Simulation summary

With DD-PBE0 on HSE06 geometries, we obtain for the Lu_Hf–Zr_Hf center in monoclinic hafnium(IV) oxide (P21/c, #14) (charge +1, spin 1, about C1 symmetry, nucleus: Lu with 7 O at 2.13 to 2.43 Å, part of the defect, 2.25 Å from the atom with the most spin) (remark: the isotropic part lacks core polarization) an isotropic ¹⁷⁵Lu hyperfine coupling a of -18.4 MHz and an axial ¹⁷⁵Lu hyperfine coupling b (A∥ = a + 2b) of 4.62 MHz.